First-principles data

[DFT-PBEsol] Ti2N2O [Cmc2_1]: incompressibility = 102 GPa
[PET-MAD-S 1.6 (machine-learned potential)] In3AlAsP2Sb [Ima2]: incompressibility = 59 GPa